r²SCAN run on ScZr4Co5 (space group P4/mmm, #123), (101) slab, film 9.2 angstroms in thickness finished: magnetization M = 0.46 μB/atom
r²SCAN run on Ta3WMo4 (space group P4/mmm), neutral Ta-on-Mo antisite (8-fold site), 32-atom cell finished: density of electronic states g(E) within roughly 0.4 eV on either side of the Fermi level = 0.588 states/eV per atom
MACE-MPA-0+D3(BJ) (machine-learned potential) run on USb2O6 (space group C2/m, #12), neutral oxygen vacancy defect (next to 1 Sb), 36-site supercell, all Δμ = 0 relative to the elemental phases finished: defect formation enthalpy ΔHf = 3.53 eV
HSE06+D3(BJ) run on In3GaSe4 (space group Cm) finished: computed VBM–CBM gap = 1.25 eV
PBEsol run on Ni9Pb2Ge (space group P-3m1, #164) finished: Hill shear modulus = 72.75 GPa, modulus of elasticity (Hill average) = 192.4 GPa, highest zone-center phonon frequency of the computed cell = 268.2 cm-1, mixing enthalpy with respect to Pm-3m Ni3Ge and Pm-3m Ni3Pb = 25.62 meV per atom, Poisson's ratio from the Hill-averaged bulk and shear moduli = 0.322, longitudinal wave velocity of the polycrystalline aggregate = 4.960 km/s
r²SCAN run on FePtCu2 (space group P4mm, #99) finished: density of electronic states g(E) within roughly 0.2 eV on either side of the Fermi level = 0.475 states/eV per atom, average Fermi velocity = 5.515 10⁵ m/s, spin polarisation near the Fermi level = -39.75 %, highest spin moment of any atom = 3.068 μ_B
PBEsol run on Pt5Zn (space group P4/mmm) finished: lowest q = 0 optical phonon frequency ν_opt (minus sign if imaginary) = 48.81 cm-1
r²SCAN run on brookite (titania) finished: computed smallest direct gap = 2.686 eV; vs lab value: band gap = 3.2 eV (brookite, direct)
LDA run on Ba3SrTa2O9 (space group P63/m), neutral Ta vacancy, 30-atom cell (remark: doubtful: the cell, or its vacuum, may be too small for this result) finished: computed maximum bandgap in the neighbourhood of the Fermi energy = 2.729 eV, computed HOMO-LUMO energy gap ΔEHL = 0.133 eV
rev-vdW-DF2 run on CaPt2GeSi (space group P4/nmm, #129), (100) slab, film 12.7 angstroms in thickness finished: density of electronic states g(E) within roughly 0.2 eV on either side of the Fermi level = 0.358 states/eV per atom
r²SCAN run on LiCuIn4AsPS4 (space group Pmn21, #31) finished: average nearest-neighbor distance around P (CN = 4) = 2.539 angstrom
HSE06 run on Mg4PtPdGe2 (space group P-6m2, #187), (11-20) slab, film 8.8 angstroms in thickness finished: density of electronic states g(E) within roughly 0.2 eV on either side of the Fermi level = 0.180 states/eV per atom